Simulation summary

HfTa2Te2 (I4mm)
functional: r²SCAN+rVV10
net moment: 0.00 μB/atom

Ca$_{3}$Zn$_{6}$Ga$_{5}$ (C2/m)
functional: r2SCAN
volume: 19.0 Å³/atom

CaMnAs2 (Imm2)
functional: r2SCAN
energy of formation: -0.90 eV/atom

HfNbN$_{2}$ (P6$_{3}$/mmc)
functional: r2SCAN
density: 11.14 g/cm³
energy above competing phases: 126 meV/atom
cohesive energy: 7.09 eV/atom
states at Fermi level: 0.48 per eV per atom

Mg2Pd4SnSi (P4/mmm)
functional: r2SCAN
density: 8.29 g/cm³
energy above competing phases: 45 meV/atom
cohesive energy: 4.10 eV/atom
states at Fermi level: 0.36 per eV per atom

Pt$_{5}$InP (P4/mmm)
functional: isotropic Eliashberg theory in PBEsol
superconducting temperature by isotropic Eliashberg theory: 0.0 K

Na$_{4}$WMo$_{3}$O$_{14}$ (P2$_{1}$)
functional: r²SCAN+rVV10
energy of formation: -2.23 eV/atom

tetragonal K2RbAsO4 (I-42m)
functional: HSE06
calculated least direct gap: 5.26 eV

Ir$_{3}$Pd$_{3}$Pt$_{4}$H$_{2}$ (Pmm2)
functional: PBEsol
density: 18.26 g/cm³
states at Fermi level: 1.05 per eV per atom

tetragonal spinel LiZnNbO$_{4}$ (P4$_{3}$22)
functional: G₀W₀@r²SCAN (with r²SCAN's spin-orbit coupling added)
calculated least direct gap by G0W0 with spin-orbit coupling: 5.22 eV
calculated excess of the least direct gap over the band gap by G0W0 with spin-orbit coupling: 0.20 eV

Sr$_{2}$PtH$_{4}$ (I4/mmm)
functional: PBEsol
volume: 15.5 Å³/atom

Na2Ti2As2H (I4/mmm)
functional: isotropic Eliashberg theory in PBEsol
superconducting temperature by isotropic Eliashberg theory: 0.0 K

KCd$_{4}$SbP$_{2}$ (R$\bar{3}$m)
functional: r²SCAN+rVV10
density: 5.35 g/cm³
energy above competing phases: 4 meV/atom
cohesive energy: 2.29 eV/atom

SbI3 (Immm)
functional: rev-vdW-DF2
energy of formation: -0.28 eV/atom
expt.: SbI3 (hexagonal, R-3): formation enthalpy -100.4 kJ/mol (298 K)

KC$_{2}$O$_{3}$F$_{3}$ (P1), element: O
functional: r2SCAN
mean screening shift of O 1s: 3.94 eV

KPdH$_{4}$ (Cmmm)
functional: r²SCAN+rVV10, from the Fermi surface
mean plasma frequency: 2.07 eV

AlPS$_{4}$ (Cmcm)
functional: optB86b-vdW
density: 2.30 g/cm³

CaBrCl (Pmn2$_{1}$), temperature: 300
functional: Boltzmann equation in PET-MAD, on a structure that the potential relaxed and DFT didn't
share of the lattice thermal conductivity that is tunnelling between modes at 300 K by the Boltzmann equation in a learned potential: 11 %
share of the heat-carrying phonons' scattering that is by four-phonon collisions at 300 K by the Boltzmann equation in a learned potential: 22 %
free path beyond which half of the heat is carried at 300 K by the Boltzmann equation in a learned potential: 6.4 nm

TlAg$_{4}$Te$_{3}$ (P4/mmm)
functional: r2SCAN
net moment: 0.00 μB/atom

Ca$_{4}$In$_{2}$N (Cmmm)
functional: r²SCAN+rVV10, from the optical spectrum
plasma energy of the free electrons: 2.62 eV

KAlSiO$_{4}$ (P31c)
functional: HSE06
calculated least direct gap: 6.39 eV

NiPdH$_{2}$ (P4/mmm)
functional: r2SCAN
energy of formation: 0.04 eV/atom

PbSb2O6-type CaSb$_{2}$O$_{6}$, temperature: 300, carriers: electrons, doping: 19
functional: r²SCAN's bands with HSE06's correction to the gap (with spin-orbit coupling)
calculated band gap with spin-orbit coupling: 4.75 eV
expt.: band gap 3.6 eV (layered structure)

ZrO(SO$_{4}$) (P4/nmm)
functional: r2SCAN
remark: without LO-TO splitting
top optical phonon: 1185 cm-1